orthorhombic TiSe₂ in Pca2₁; HSE06; ρ 5.675 g cm⁻³; mean nearest-neighbor separation 2.490 angstrom; lattice constant a 6.362 angstrom; lattice constant b 6.155 angstrom; lattice constant c 6.151 angstrom; average nearest-neighbor distance around Ti (CN = 7) 2.626 angstrom; vs measured: TiSe2 (hexagonal, P-3m1): density 5.26 g/cm³